{"compound": "monoclinic VSn2S3Te2Se", "space_group": "Cm, #8", "system": "using the TaSn2S3Te2Se cell parameters", "method": "MS0", "DOS spin polarization near EF [%]": 24.97, "maximum local spin moment [μB]": 1.504}
{"compound": "orthorhombic Nb2SnVS8", "space_group": "Pmm2, #25", "method": "r²SCAN+D3(BJ)", "remark": "doubtful", "DOS spin polarization near EF [%]": -12.30}
{"compound": "tetragonal Ca2Cu2CoO2S2", "space_group": "I4/mmm, #139", "system": "using the Sr2Cu2CoO2S2 cell parameters", "method": "r2SCAN", "DOS spin polarization near EF [%]": -75.03, "maximum local spin moment [μB]": 2.060}
{"compound": "cubic Fe7Cu", "space_group": "Fm-3m, #225", "method": "r2SCAN", "DOS spin polarization near EF [%]": -68.56, "maximum local spin moment [μB]": 2.872}
{"compound": "rhombohedral RuCo3Ni3", "space_group": "R3m, #160", "method": "r2SCAN", "DOS spin polarization near EF [%]": -54.83, "maximum local spin moment [μB]": 1.999}
{"compound": "Fe4Ni", "space_group": "I4/m", "method": "PBEsol", "remark": "doubtful", "DOS spin polarization near EF [%]": -36.08}
{"compound": "orthorhombic Ni3Ag5", "space_group": "Cmmm, #65", "system": "ferromagnetic order", "method": "r2SCAN", "remark": "doubtful", "DOS spin polarization near EF [%]": -49.22}
{"compound": "orthorhombic VNb2WSe8", "space_group": "Pmm2, #25", "method": "BEEF-vdW", "remark": "doubtful", "DOS spin polarization near EF [%]": -10.89}
{"compound": "tetragonal Eu4Sb2O", "space_group": "I4/mmm, #139", "method": "PBEsol", "DOS spin polarization near EF [%]": 98.66, "maximum local spin moment [μB]": 6.633}
{"compound": "rhombohedral Mn2Ni3", "space_group": "R-3m, #166", "system": "(10-10) biaxial strain, ε∥ = -3.6%, ε⊥ = 0", "method": "PBEsol", "DOS spin polarization near EF [%]": -24.24, "average in-plane stress (tensile positive) [GPa]": -26.95}
{"compound": "Zr2TaMn3", "space_group": "P4/mmm", "system": "+0.8% uniaxial strain along [001]", "method": "r2SCAN", "remark": "doubtful", "DOS spin polarization near EF [%]": -35.54}
{"compound": "hexagonal Eu4PdCuZn2", "space_group": "P-6m2, #187", "method": "BEEF-vdW", "DOS spin polarization near EF [%]": 47.36, "maximum local spin moment [μB]": 6.731}